Simulation summary

| Crystal | Symmetry | Case | Functional | Result |
|---|---|---|---|---|
| Co7PdSi16 | Fm-3m | - | r2SCAN, harmonic | softest optical mode frequency at the Γ point (r2SCAN, negative for an unstable mode) 101 cm-1; r2SCAN wavenumber of the highest optical mode at Γ excluding the non-analytical term 428 cm-1; lowest cell-doubling phonon frequency (r2SCAN, negative if imaginary) 76 cm-1; largest-magnitude imaginary frequency in the r2SCAN phonon spectrum (shown as negative, 0 if none) 0 cm-1; ω_max (r2SCAN) 428 cm-1; r²SCAN mean phonon frequency 289 cm-1 |
| aluminum arsenate | P3_121 | - | r2SCAN, harmonic | softest optical mode frequency at the Γ point (r2SCAN, negative for an unstable mode) 49 cm-1; r2SCAN wavenumber of the highest optical mode at Γ excluding the non-analytical term 1028 cm-1; lowest cell-doubling phonon frequency (r2SCAN, negative if imaginary) 37 cm-1; largest-magnitude imaginary frequency in the r2SCAN phonon spectrum (shown as negative, 0 if none) 0 cm-1; ω_max (r2SCAN) 1043 cm-1; r²SCAN mean phonon frequency 466 cm-1 |
| MAX-phase Hf2SnN | - | - | r2SCAN, harmonic | softest optical mode frequency at the Γ point (r2SCAN, negative for an unstable mode) 54 cm-1; r2SCAN wavenumber of the highest optical mode at Γ excluding the non-analytical term 515 cm-1; lowest cell-doubling phonon frequency (r2SCAN, negative if imaginary) 32 cm-1; largest-magnitude imaginary frequency in the r2SCAN phonon spectrum (shown as negative, 0 if none) 0 cm-1; ω_max (r2SCAN) 523 cm-1; r²SCAN mean phonon frequency 214 cm-1 |
| cubic antiperovskite Mg3AsN | - | - | r2SCAN, harmonic | softest optical mode frequency at the Γ point (r2SCAN, negative for an unstable mode) 141 cm-1; r2SCAN wavenumber of the highest optical mode at Γ excluding the non-analytical term 560 cm-1; lowest cell-doubling phonon frequency (r2SCAN, negative if imaginary) -49 cm-1; largest-magnitude imaginary frequency in the r2SCAN phonon spectrum (shown as negative, 0 if none) -49 cm-1; ω_max (r2SCAN) 630 cm-1 |
| Ir2BeGa | Fm-3m | element: Be | r2SCAN, harmonic | softest optical mode frequency at the Γ point (r2SCAN, negative for an unstable mode) 160 cm-1; r2SCAN wavenumber of the highest optical mode at Γ excluding the non-analytical term 349 cm-1; lowest cell-doubling phonon frequency (r2SCAN, negative if imaginary) 97 cm-1; largest-magnitude imaginary frequency in the r2SCAN phonon spectrum (shown as negative, 0 if none) 0 cm-1; ω_max (r2SCAN) 396 cm-1; r²SCAN mean phonon frequency 209 cm-1 |
| BaTiN2 | P4/nmm | - | r2SCAN, harmonic | softest optical mode frequency at the Γ point (r2SCAN, negative for an unstable mode) 81 cm-1; r2SCAN wavenumber of the highest optical mode at Γ excluding the non-analytical term 798 cm-1; lowest cell-doubling phonon frequency (r2SCAN, negative if imaginary) 45 cm-1; largest-magnitude imaginary frequency in the r2SCAN phonon spectrum (shown as negative, 0 if none) 0 cm-1; ω_max (r2SCAN) 820 cm-1; r²SCAN mean phonon frequency 326 cm-1 |
| cadmium hydroxychloride | P6_3mc | - | r2SCAN+rVV10, harmonic | softest optical mode frequency at the Γ point (r2SCAN, negative for an unstable mode) 40 cm-1; r2SCAN wavenumber of the highest optical mode at Γ excluding the non-analytical term 3719 cm-1; lowest cell-doubling phonon frequency (r2SCAN, negative if imaginary) 27 cm-1; largest-magnitude imaginary frequency in the r2SCAN phonon spectrum (shown as negative, 0 if none) 0 cm-1; ω_max (r2SCAN) 3719 cm-1; r²SCAN mean phonon frequency 581 cm-1 |
| MnP-type PdSi | Pnma | - | r2SCAN, harmonic | softest optical mode frequency at the Γ point (r2SCAN, negative for an unstable mode) 87 cm-1; r2SCAN wavenumber of the highest optical mode at Γ excluding the non-analytical term 378 cm-1; lowest cell-doubling phonon frequency (r2SCAN, negative if imaginary) 69 cm-1; largest-magnitude imaginary frequency in the r2SCAN phonon spectrum (shown as negative, 0 if none) 0 cm-1; ω_max (r2SCAN) 383 cm-1; r²SCAN mean phonon frequency 208 cm-1 |
| SrPbGeO4 | P2_12_12_1 | - | r2SCAN, harmonic | softest optical mode frequency at the Γ point (r2SCAN, negative for an unstable mode) 46 cm-1; r2SCAN wavenumber of the highest optical mode at Γ excluding the non-analytical term 790 cm-1; lowest cell-doubling phonon frequency (r2SCAN, negative if imaginary) 37 cm-1; largest-magnitude imaginary frequency in the r2SCAN phonon spectrum (shown as negative, 0 if none) 0 cm-1; ω_max (r2SCAN) 799 cm-1; r²SCAN mean phonon frequency 305 cm-1 |
| Cs2HfSe3 | Cmcm | - | r2SCAN+rVV10, harmonic | softest optical mode frequency at the Γ point (r2SCAN, negative for an unstable mode) 31 cm-1; r2SCAN wavenumber of the highest optical mode at Γ excluding the non-analytical term 260 cm-1; lowest cell-doubling phonon frequency (r2SCAN, negative if imaginary) 14 cm-1; largest-magnitude imaginary frequency in the r2SCAN phonon spectrum (shown as negative, 0 if none) 0 cm-1; ω_max (r2SCAN) 270 cm-1; r²SCAN mean phonon frequency 104 cm-1 |
| Y2CrSbO7 | Imma | - | harmonic phonons (r2SCAN, with PBEsol+U's Born charges) | softest optical mode frequency at the Γ point (r2SCAN, negative for an unstable mode) 45 cm-1; r2SCAN wavenumber of the highest optical mode at Γ excluding the non-analytical term 791 cm-1; lowest cell-doubling phonon frequency (r2SCAN, negative if imaginary) 51 cm-1; largest-magnitude imaginary frequency in the r2SCAN phonon spectrum (shown as negative, 0 if none) 0 cm-1; ω_max (r2SCAN) 802 cm-1; r²SCAN mean phonon frequency 371 cm-1 |
| SrGe(BO3)2 | R-3 | - | r2SCAN, harmonic | softest optical mode frequency at the Γ point (r2SCAN, negative for an unstable mode) 130 cm-1; r2SCAN wavenumber of the highest optical mode at Γ excluding the non-analytical term 1245 cm-1; lowest cell-doubling phonon frequency (r2SCAN, negative if imaginary) 81 cm-1; largest-magnitude imaginary frequency in the r2SCAN phonon spectrum (shown as negative, 0 if none) 0 cm-1; ω_max (r2SCAN) 1405 cm-1; r²SCAN mean phonon frequency 540 cm-1 |
| In3VO7 | Cmcm | - | r2SCAN, harmonic | softest optical mode frequency at the Γ point (r2SCAN, negative for an unstable mode) -269 cm-1; r2SCAN wavenumber of the highest optical mode at Γ excluding the non-analytical term 1025 cm-1; lowest cell-doubling phonon frequency (r2SCAN, negative if imaginary) -273 cm-1; largest-magnitude imaginary frequency in the r2SCAN phonon spectrum (shown as negative, 0 if none) -273 cm-1; ω_max (r2SCAN) 1025 cm-1 |
| Zr5As2Te4 | C2/m | - | r2SCAN+rVV10, harmonic | softest optical mode frequency at the Γ point (r2SCAN, negative for an unstable mode) 59 cm-1; r2SCAN wavenumber of the highest optical mode at Γ excluding the non-analytical term 263 cm-1; lowest cell-doubling phonon frequency (r2SCAN, negative if imaginary) 39 cm-1; largest-magnitude imaginary frequency in the r2SCAN phonon spectrum (shown as negative, 0 if none) 0 cm-1; ω_max (r2SCAN) 265 cm-1; r²SCAN mean phonon frequency 145 cm-1 |
| orthorhombic Ca3AsN | - | - | r2SCAN, harmonic | softest optical mode frequency at the Γ point (r2SCAN, negative for an unstable mode) 41 cm-1; r2SCAN wavenumber of the highest optical mode at Γ excluding the non-analytical term 501 cm-1; lowest cell-doubling phonon frequency (r2SCAN, negative if imaginary) 37 cm-1; largest-magnitude imaginary frequency in the r2SCAN phonon spectrum (shown as negative, 0 if none) 0 cm-1; ω_max (r2SCAN) 502 cm-1; r²SCAN mean phonon frequency 214 cm-1 |
| Ni13Pd2 | P-1 | - | r2SCAN, harmonic | softest optical mode frequency at the Γ point (r2SCAN, negative for an unstable mode) 38 cm-1; r2SCAN wavenumber of the highest optical mode at Γ excluding the non-analytical term 304 cm-1; lowest cell-doubling phonon frequency (r2SCAN, negative if imaginary) 47 cm-1; largest-magnitude imaginary frequency in the r2SCAN phonon spectrum (shown as negative, 0 if none) 0 cm-1; ω_max (r2SCAN) 316 cm-1; r²SCAN mean phonon frequency 183 cm-1 |